| Formula | Symmetry | Theory | Remark | Result |
|---|---|---|---|---|
| GaBrI2 | C2/m | OFR2 | doubtful: it includes the strain energy of another functional's geometry | formation energy -0.82 eV/atom |
| Li2ZnSnSeTe3 | Cm | DFT-PBEsol | - | bulk modulus 31 GPa |